DFT results

Within r2SCAN meta-GGA, intermetallic Fe3RhPd2 [Cmmm] is found to have an electronic DOS in a window of about ±0.2 eV centered on the Fermi energy of 0.735 states/eV per atom, a spin polarization near the Fermi level of -56.52 % and a largest local spin magnetic moment μ_spin of 3.185 μB.
Within r2SCAN+SOC, the (110) surface of Hf3RuPd2 [P4/mmm] (4.5 Å film) is found to have an electronic DOS in a window of about ±0.2 eV centered on the Fermi energy of 0.742 states/eV per atom.
Within r2SCAN+SOC, the (110) surface of MgSc2In [Pmmm] (10.3 Å film) is found to have an electronic DOS in a window of about ±0.2 eV centered on the Fermi energy of 1.204 states/eV per atom.
The (110) surface of W5As4 [I4/m] (20.3 Å film) was studied in DFT (PBEsol), where its electronic DOS in a window of about ±0.2 eV centered on the Fermi energy equals 0.476 states/eV per atom.
Within HSE06 hybrid DFT, intermetallic Sr2Pd2Ag [P4/mbm] (remark: doubtful) is found to have an electronic DOS in a window of about ±0.2 eV centered on the Fermi energy of 0.417 states/eV per atom.
A (0001)-oriented surface of intermetallic Pt7Pd2 [P-31m] (6.8 Å slab) was studied in r2SCAN meta-GGA, where its electronic DOS in a window of about ±0.2 eV centered on the Fermi energy equals 2.274 states/eV per atom.
Within DFT (PBEsol), a (010)-oriented surface of V5Mn6Si (vanadium manganese silicide) [Cmmm] (18.0 Å slab) (remark: doubtful) is found to have an electronic DOS in a window of about ±0.2 eV centered on the Fermi energy of 0.732 states/eV per atom, a spin polarization near the Fermi level of -8.63 % and a largest local spin magnetic moment μ_spin of 1.261 μB.
Within DFT (PBEsol), a (100)-oriented surface of SrNiGe3 (strontium nickel germanide) [I4mm] (6.5 Å slab) (remark: doubtful) is found to have an electronic DOS in a window of about ±0.2 eV centered on the Fermi energy of 0.496 states/eV per atom.